Computed values

Calculations on the (001) facet of HfSiSe (hafnium silicon selenide) in P4/nmm with DFT (r2SCAN) yield an adsorption energy of H by r2SCAN of 0.85 eV.
With DFT (r2SCAN), we obtain for V3Mo13 in Amm2 an adsorption energy of H by r2SCAN of -0.91 eV, an adsorption energy of OH by r2SCAN of -1.718 eV and an adsorption energy of H less that of OH by r2SCAN of 0.81 eV.
Calculations on the (100) facet of ZnMn2S4 in Fd-3m (slab: large) with DFT (r2SCAN) yield an adsorption energy of H by r2SCAN of -0.32 eV, an adsorption energy of Cl by r2SCAN of 0.05 eV and an adsorption energy of H less that of Cl by r2SCAN of -0.37 eV.
Calculations on the (0001) surface of CrNb3S6 in P6322 with DFT (r2SCAN) yield an adsorption energy of H by r2SCAN of 0.16 eV, an adsorption energy of NH2 by r2SCAN of -0.42 eV and an adsorption energy of H less that of NH2 by r2SCAN of 0.57 eV.
With DFT (r2SCAN), we obtain for the (010) facet of CaRuO4 in Pbcn an adsorption energy of H by r2SCAN of -0.55 eV.
Calculations on the (101) surface of Ti10VBi5 in I422 with DFT (r2SCAN) yield an adsorption energy of H by r2SCAN of -0.98 eV.
With DFT (r2SCAN), we obtain for the (211) facet of Ti2NbGe2 in P4/mbm an adsorption energy of H by r2SCAN of -1.378 eV.
With DFT (r2SCAN), we obtain for the (001) facet of Zr2Ni6Cu in C2/m (slab: large) an adsorption energy of H by r2SCAN of -1.03 eV.
With DFT (r2SCAN), we obtain for the (0001) facet of LaMgCu2 in P63/mmc an adsorption energy of H by r2SCAN of -0.83 eV, an adsorption energy of CH3 by r2SCAN of -0.10 eV and an adsorption energy of H less that of CH3 by r2SCAN of -0.73 eV.
With DFT (r2SCAN), we obtain for the (011) facet of Cu6AlO8 in Immm an adsorption energy of H by r2SCAN of -1.87 eV, an adsorption energy of CH3 by r2SCAN of -0.57 eV and an adsorption energy of H less that of CH3 by r2SCAN of -1.30 eV.
With DFT (r2SCAN), we obtain for the (111) facet of Ta2C (tantalum hemicarbide) in Pbcn an adsorption energy of H by r2SCAN of -1.29 eV, an adsorption energy of Cl by r2SCAN of -3.00 eV and an adsorption energy of H less that of Cl by r2SCAN of 1.71 eV.